Q: What does DD-PBE0 give for interstitial hydrogen in amorphous indium zinc oxide (In:Zn = 1:2) (averaged over sites, Fermi level at EC, chemical potential from ½H2) (remark: a learned potential made the glass; not checked against measurements)?
A: The E_form, charge state +1 is -0.68 eV.

Task: estimate the rev-vdW-DF2 result for *Al(C2H5)3F → *Al(C2H5)2F + *C2H5 on the Al-terminated (110) facet of Al3Ti (remark: this method missed its lab check).
Answer: barrier height from the adsorbed reactant to the transition state 0.38 eV

Task: estimate the r2SCAN+rVV10//rev-vdW-DF2 result for MoO2Cl2 adsorbed on Mo(110) precovered with 14.3 Zn per nm² (1.12 nm² cell) (remark: the same calculation in rev-vdW-DF2 missed its lab check on clean surfaces; it may split as it lands).
Answer: change in adsorbate binding energy from the clean surface (positive = weakened, negative = strengthened) 3.78 eV

Task: estimate the r2SCAN ΔSCF on r2SCAN+rVV10 geometries result for a B atom (in BCl; bonded to Cl, and to 4 W of the surface) of reacted BCl3 (split into BCl (on W) and 2 × Cl (on W)) on bare W(110) surface (coverage 0.88 × 10¹⁴ cm⁻²) (remark: not checked against measurements; other products may be lower).
Answer: B 1s BE shift from B with 3 bonded Cl neighbors in BCl3 vapor (WF of the adsorbate-free surface added) -6.84 eV, initial-state contribution to ΔCEBE(B 1s) w.r.t. B bonded to 3 Cl in an isolated BCl3 molecule, with the work function φ of the adsorbate-free slab added -2.97 eV and final-state (FS) term of the B 1s CLS (ref. B bound to 3 Cl in BCl3 gas, adsorbate-free surface WF added) -3.87 eV

Task: estimate the ωB97M-V/SMD//B3LYP-D4 result for the third transition state in the aqueous cleavage of the Si-O bond of Si(OH)3-OB(OH)2 (a cluster model of borosilicate glass) by HF2⁻ (3 further explicit waters, etchant at 1 mol/L, associative path; at this point: Si-O breaks).
Answer: bond order (Wiberg) of the Si–O linkage to the departing fragment 0.20, central Si atomic charge (IAO) 1.95 e and IAO charge on the leaving O -0.73 e

Task: estimate the harmonic transition-state theory on RPBE//rev-vdW-DF2 result for the surface step CHCHCHCO* + O* → CCHCHCO* + OH* on the (111) face of rhodium.
Answer: log10 of the forward rate constant in s⁻¹ at 200 °C, per site at unit coverages 0.4, log10 of the forward rate constant in s⁻¹ at 300 °C, per site at unit coverages 2.7, log10 of the forward rate constant in s⁻¹ at 400 °C, per site at unit coverages 4.3 and log10(k_rev/s⁻¹) at 300 °C, per site at unit coverages 2.6

Task: estimate the ωB97M-V//r2SCAN+rVV10 result for the reaction SnCl4 → SnCl3* + Cl* (opening one of the surface's Si-Si bonds) on Si(100)-(2×1):H with one H per dimer atom (A = 1.18 nm² per cell) (remark: r2SCAN+rVV10 missed its lab check on barriers; other bonds change too).
Answer: activation energy Ea referenced to the adsorbed state 1.48 eV and ETS − E(separated reactants) 0.98 eV

Task: estimate the scalar-relativistic ωB97M-V result for a pair of neutral Cl and Pd atoms in vacuum (zero of energy at infinitely separated atoms, lowest electronic state obtained) (remark: not checked against measurements).
Answer: V(r = 0.25 Å) 8338.7 eV, V(r = 0.3 Å) 5543.8 eV, V(r = 0.35 Å) 3837.6 eV, V(r = 0.4 Å) 2672.8 eV, V(r = 0.45 Å) 1916.3 eV and V(r = 0.5 Å) 1412.0 eV

Q: What does r2SCAN+rVV10 give for fluorinated monoclinic HfO2(001), with 7.6 bridging F per nm², after adsorbing 1.9 HF per nm² (1.05 nm² cell) (remark: the starting surface has a lower form)?
A: The number of back bonds broken in the simulation cell is 0.0.

Task: estimate the RPBE//rev-vdW-DF2 result for an adlayer of CHC on Al/Sc-terminated Al3Sc(111) (1.16 nm² cell) (remark: not checked against measurements; the surface itself rearranges).
Answer: integral formation energy per adsorbate at 6.9 nm⁻², CH4(g)/H2(g) references 3.76 eV

Task: estimate the HSE06 hybrid DFT result for titanium at an interstitial site (Ti_i) in α-quartz GeO2 (remark: a lower state may be missing; this method missed its lab check on levels).
Answer: zero-phonon line energy E_ZPL for capture of a hole by the defect with charge +1 3.49 eV, relaxation energy for hole capture in charge state +1 1.11 eV, mean phonon energy Eph for capture of a hole by the +1 charge state 81 meV, Huang–Rhys factor (lower bound) for hole capture in the +1 charge state 13.8, classical nonradiative hole-trapping barrier (defect charge +1 before capture) 1.27 eV and emission peak energy for radiative hole capture in charge state +1 2.38 eV

Task: estimate the r2SCAN meta-GGA result for H_O in low-density a-InGaZnO4 (4.75 g/cm³) (charge: +1, H–Ga bond: 1.63 Å, H–Zn bond: 1.94 Å, nearest O to H: 2.74 Å) (remark: a learned potential made the glass; this method's wavenumbers just missed their lab check).
Answer: highest-frequency H vibrational mode (harmonic) 1599 1/cm and Bader charge of the hydrogen atom -0.43 e